First-principles data

We ran PET-MAD-S 1.6+D3(BJ) (machine-learned potential) on F2Na4SrTe2 in P4/mmm, tetragonal and found that its elastic constant C11 is 55.98 GPa, its elastic constant C12 is 20.49 GPa, its elastic constant C13 is 0.88 GPa, its elastic constant C33 is 9.27 GPa and its elastic constant C44 is -6.50 GPa. We ran Tersoff (force field) on Ge9Si5 in R3m, rhombohedral (+1.6% biaxial strain in the (0001) plane) and found that its volume is 22.2 Å³ per atom. We ran DFT (r2SCAN) on AlNbO4 in P-4m2, tetragonal (on the lattice of ScNbO4) and found that its computed smallest direct gap is 2.132 eV. We ran DFT (PBEsol) on BMgNaO3 in C2/c, monoclinic (remark: doubtful) and found that its hole mass (harmonic mean over directions) is 1.614 m_e.